DFT results

CuCo (Pmma); r2SCAN meta-GGA; N(E) within ~0.2 eV of E<sub>F</sub> 0.572 states/eV per atom; average Fermi velocity 4.019 10⁵ m/s; near-E<sub>F</sub> spin polarization -48.20 %; largest on-site spin moment 1.966 Bohr magnetons
AgRu (P4/mmm); vdW-DF2; N(E) within ~0.2 eV of E<sub>F</sub> 1.615 states/eV per atom; average Fermi velocity 3.198 10⁵ m/s; largest on-site spin moment 0.001 Bohr magnetons
TiRh<sub>7</sub> (Fm-3m), +2% biaxial strain in the (110) plane, other dimensions held; HSE06 hybrid DFT (remark: doubtful: the k-mesh, or the interpolation on it, may be too coarse); N(E) within ~0.2 eV of E<sub>F</sub> 0.847 states/eV per atom
rock-salt NbC (Fm-3m), +1.6% biaxial strain in the (110) plane, other dimensions held; r2SCAN meta-GGA; N(E) within ~0.2 eV of E<sub>F</sub> 0.367 states/eV per atom; average Fermi velocity 8.141 10⁵ m/s; elastic strain energy 13.05 meV atom⁻¹; mean biaxial stress (tension positive) 11.22 GPa
Ti<sub>4</sub>CrFe<sub>3</sub> (P4/mmm); r2SCAN meta-GGA; N(E) within ~0.2 eV of E<sub>F</sub> 0.628 states/eV per atom
TaRhPtZn (I-4m2); BLYP; N(E) within ~0.2 eV of E<sub>F</sub> 0.397 states/eV per atom; average Fermi velocity 3.174 10⁵ m/s
UPt<sub>2</sub>Sn (P6<sub>3</sub>/mmc); BEEF-vdW; N(E) within ~0.2 eV of E<sub>F</sub> 1.330 states/eV per atom; near-E<sub>F</sub> spin polarization 45.26 %; largest on-site spin moment 2.155 Bohr magnetons
Pd2Pt6In (Imm2); r2SCAN meta-GGA; N(E) within ~0.2 eV of E<sub>F</sub> 0.980 states/eV per atom